Within r2SCAN, tetragonal (P42/nmc) ZrO2 with Ga on 3.12% of the cation sites and Ta on 3.12% of the cation sites (stress-free, one quasi-random Zr30GaTaO64 cell) (remark: not checked against measurements) is found to have a shortest lattice parameter of the pseudocubic cell of 5.084 Å, a median of the three pseudocubic lattice parameters of 5.085 Å and a longest pseudocubic lattice parameter of 5.240 Å.